1. TaSe2 (R-3m): r2SCAN+rVV10 closest Ta–Se contact distance 2.59 angstrom
2. sinoite (Si₂N₂O), vacancy-vacancy pair (VSi–VO): r2SCAN (remark: v_Si can rearrange into a lower defect) pairing energy ((v_O–v_Si)× from v_O× + v_Si×, positive = bound) 3.47 eV, pairing energy ((v_O–v_Si)′ from v_O× + v_Si′, positive = bound) 3.84 eV
3. α-Al₂O₃, vacancy-carbon pair (VAl–CAl): PBE0 (remark: C_Al–v_Al(-4) may not be converged; C_Al–v_Al(-5) may not be converged) transition level (4-/5-) above Ev 7.33 eV
4. C2H5NaO6P2Zn (P21/c), O vacancy, site 4e at 0.38 0.54 0.08, in equilibrium with the phases into which the crystal would decompose: r2SCAN+rVV10 with HSE06 band edges (remark: further charges may be stable) ΔHf (EF = E_VBM + Eg/2) 0.50 eV
5. Bi₂(SeO₃)₃ (P2₁/c), (101̄) facet, outermost layer O, subsurface O and 2 Se: r2SCAN γ_surf 0.2 J/m^2
6. barytocalcite Ba₀.₅Ca₀.₅CO₃, substitutional chlorine on the oxygen site (ClO), 2e (0.64, 0.25, 0.51): HSE06 (remark: further charges may be stable) donor level (1+/0) above Ev 3.51 eV, donor level (1+/0) below Ec 3.21 eV, acceptor level (0/1-) above Ev 3.65 eV, acceptor level (0/1-) below Ec 3.07 eV
7. orthorhombic Mo₂C, dilute solid solution of tungsten: r2SCAN (remark: it replaces Mo) enthalpy of solution at saturation 0.12 eV, relaxation volume ΔV_rel 0.0 Å³ per solute atom
8. HfZrO (P21/c), (131) surface, ending in HfZrO over HfZrO: r2SCAN γ_surf 2.0 J/m^2
9. ordered BeSiAs₀.₅P₁.₅ (C2), substitutional lithium on the beryllium site (LiBe): HSE06 acceptor level (0/1-) above Ev 0.06 eV, acceptor level (0/1-) below Ec 1.62 eV
10. 4H-SnSe₂ (P6₃mc), (0001) facet, outermost layer Se, subsurface Sn: r2SCAN+rVV10 averaged surface energy E_surf 0.15 J/m^2, energy per unit area to cleave the crystal 18.3 meV/Å^2, directionally averaged mean tensile surface stress f 0.1 N/m
11. Nb₃VS₆ (P6₃22), dilute solid solution of silicon: r2SCAN (remark: it replaces V; with a chemical potential of -2.85 eV for the replaced atom) impurity solution energy relative to its pure element 0.58 eV
12. AgZn₃InS₅ (P1), (021) facet, outermost layer AgZn₃InS₅, subsurface S, from the bulk band edges: HSE06 ionisation energy 6.6 eV